With DFT-LDA, we obtain for In2N5Sc3 [C2/m] (remark: doubtful) a mh* (harmonic average over directions) of 0.762 m_e. With rev-vdW-DF2, we obtain for a sheet of BAs [P63/mmc] (2 layers) (remark: doubtful: the gap is so narrow that the bands may be inverted) a mh* (harmonic average over directions) of 0.128 m_e. Calculations on Ga2InO6Sc [P-3m1] with PBE+rVV10L yield a mh* (harmonic average over directions) of 2.286 m_e. With r²SCAN+D3(BJ), we obtain for 2H-S2Sn a mh* (harmonic average over directions) of 0.731 m_e. Calculations on MgZn2HgSe4 [Pmm2] with DFT-LDA (remark: doubtful) yield a mh* (harmonic average over directions) of 0.541 m_e. Calculations on B4N3P [P-43m] with DFT (PBEsol) yield a mh* (harmonic average over directions) of 0.416 m_e, an energy relative to the composition-weighted average of BN and BP in their F-43m forms of 487.0 meV atom⁻¹, an isotropic shear modulus μ (Hill approximation) of 266.6 GPa, a VRH-averaged elastic modulus E of 608.7 GPa and a Γ-point frequency of the computational cell's topmost phonon branch of 1168 1/cm. Calculations on O4S3TeZr4 [R3] with DFT (PBE) yield a mh* (harmonic average over directions) of 0.842 m_e, an isotropic shear modulus μ (Hill approximation) of 45.68 GPa, a VRH-averaged elastic modulus E of 121.4 GPa, a Γ-point frequency of the computational cell's topmost phonon branch of 525.9 1/cm, an energy relative to the composition-weighted average of ZrOS and ZrOTe in their P213 forms of 24.69 meV atom⁻¹ and a ν_VRH of 0.329. Calculations on Mg2TiSn3O10 [Cm] with DFT (PBEsol) (remark: doubtful) yield a mh* (harmonic average over directions) of 2.857 m_e. With DFT (PBEsol), we obtain for GeO8Si2Sn [C2] a mh* (harmonic average over directions) of 3.402 m_e and an energy relative to the composition-weighted average of GeSiO4 and SnSiO4 in their C2221 forms of 0.717 meV atom⁻¹. With optB88-vdW, we obtain for InGaAlP3 [Imm2] a mh* (harmonic average over directions) of 0.224 m_e. Calculations on SSe3W2 [Pmc21] with PBE+D3(BJ) yield a mh* (harmonic average over directions) of 0.790 m_e. With DFT (PBE), we obtain for SnSi3C4 [P-43m] a mh* (harmonic average over directions) of 0.605 m_e, an isotropic shear modulus μ (Hill approximation) of 146.8 GPa, a VRH-averaged elastic modulus E of 348.8 GPa, a Γ-point frequency of the computational cell's topmost phonon branch of 771.7 1/cm, an energy relative to the composition-weighted average of SiC and SnC in their F-43m forms of 97.88 meV atom⁻¹ and a ν_VRH of 0.188. With LAK, we obtain for Ge2O8SiSn [P1] (remark: doubtful) a mh* (harmonic average over directions) of 6.668 m_e. With PBE+D3, we obtain for PbSiN2 [P3m1] a mh* (harmonic average over directions) of 0.426 m_e. Calculations on AsSe5TiTl [P-1] with AM05 yield a mh* (harmonic average over directions) of 0.892 m_e. Calculations on an ultrathin sheet of Mo3S4SeTe [Cm] (1L) with PBE+D3(BJ) (remark: doubtful) yield a mh* (harmonic average over directions) of 0.678 m_e. With vdW-DF-C09, we obtain for an ultrathin sheet of Cl3Sc [R-3] (2-layer slab) (remark: doubtful) a mh* (harmonic average over directions) of 1.500 m_e. With DFT (PBEsol), we obtain for HfO5W [Pmc21] (remark: doubtful) a mh* (harmonic average over directions) of 2.712 m_e. Calculations on an ultrathin sheet of BiSbSnTe4 [R3m] (1L) with r²SCAN+rVV10 yield a mh* (harmonic average over directions) of 0.180 m_e. With rev-vdW-DF2, we obtain for SeTeW [P63mc] a mh* (harmonic average over directions) of 1.023 m_e. Calculations on Ag3CuI4 [P-43m] with DFT (PBEsol) yield a mh* (harmonic average over directions) of 0.382 m_e, an isotropic shear modulus μ (Hill approximation) of 8.08 GPa, a VRH-averaged elastic modulus E of 22.62 GPa, a Γ-point frequency of the computational cell's topmost phonon branch of 139.4 1/cm, an energy relative to the composition-weighted average of CuI and AgI in their F-43m forms of 4.892 meV atom⁻¹ and a ν_VRH of 0.399. With DFT (PBEsol), we obtain for InO3Sc [R3c] a mh* (harmonic average over directions) of 1.847 m_e, an isotropic shear modulus μ (Hill approximation) of 70.69 GPa, a VRH-averaged elastic modulus E of 187.0 GPa, a C11 of 294.8 GPa and a C12 of 154.0 GPa. With PBE+D3(BJ), we obtain for BrNSn2 [Pmn21] (remark: doubtful: the gap is so narrow that the bands may be inverted) a mh* (harmonic average over directions) of 0.825 m_e. Calculations on an ultrathin sheet of CPbSSi [R3m] (2-layer slab) with DFT (r2SCAN) yield a mh* (harmonic average over directions) of 0.461 m_e.